DFT results

MACE-MPA-0 (machine-learned potential) run on ordered AsSbSe0.5TeS1.5, isolated sheet (remark: doubtful: the cell and its end members may not have kept one structure) finished: ΔE_mix vs. isostructural 2D As2Sb2SeTe5 and 2D As2Sb2SeS5 = 36.85 meV/atom